Calculated properties

Formula & Case & Method & Remark & Result \\
\hline
β-Si3N4(0001) surface terminated with 6.0 NH2 and 6.0 NH per nm² & band of the antisymmetric deformation of CH3 bonded to Si (6 modes per cell) at the reacting site after the step N-H* + SiMe3Cl → N-SiMe3* + HCl, in-plane cell area of 1.5 nm² & DFT-PBEsol & such values missed their lab check in r2SCAN+rVV10; the product may have lower forms & harmonic freq. (intensity-weighted avg.) 1385 cm^-1 \\
clean Si(001)-2×1 & band of the antisymmetric Si-Cl stretch of Cl bonded to Si (one mode per cell) at the reacting site after the step SiH2Cl2(g) → SiHCl2* + H* (at the two atoms of one dimer (bare Si and bare C)), 2.4 nm² cell & r2SCAN+rVV10 & the product may have lower forms & ν̃_harm 557 cm^-1 \\